Formula  Theory  Remark  Result
PtSSe/Mo<sub>x</sub>W<sub>1−x</sub>S<sub>2</sub> (x = 0.75) vdW heterojunction  r2SCAN+rVV10 with HSE06 band edges  this method failed a lab check: barrier for holes  band offset VBM(Mo<sub>0.75</sub>W<sub>0.25</sub>S<sub>2</sub>) − VBM(PtSSe) -0.106 eV
hexagonal V<sub>2</sub>AlC(0001)/cuprite Cu<sub>2</sub>O(111) stack  r2SCAN+rVV10  -  shortest distance across the interface 1.97 Å; interface dipole potential step ΔV 0.307 eV